Calculated properties

Within DFT (PBEsol), W2VN3 (P-6) (lattice parameters set to Ta2VN3 values) (remark: doubtful) is found to have a total magnetic moment per atom of 0.10 Bohr magnetons per atom.

Within DFT (PBE), HfGeSiN4 (Cm) ((001)-plane biaxial strain: -2.4%) is found to have a unit-cell parameter a of 9.767 Å, a lattice constant b of 5.947 Å, a cell length c of 6.172 Å, a density of 7.207 g cm⁻³, an average nearest-neighbor distance ⟨d_NN⟩ of 1.830 Å and a minimum first-shell coordination distance d_min of Hf of 2.020 Å.